{"compound": "hydroxyl-covered monoclinic HfO₂(1̄11) with OH densities of 2.3 nm⁻² (terminal) and 2.3 nm⁻² (bridging)", "system": "surface Hf atom (bonded to 6 O and H; 1.7 Å below the adsorbate-free surface's top heavy atom) beside reacted Ta(NMe2)5 (turned into C10H31N5Ta (with H from the slab, on Hf and O)), coverage = 0.76/nm2", "method": "r²SCAN ΔSCF on r²SCAN+rVV10 geometries", "remark": "its lab check passed, but had no case like this; other products may be lower; less sure for a transition metal in a compound", "initial-state contribution to the Hf 4f7/2 core-level shift relative to the substrate peak [eV]": 0.22}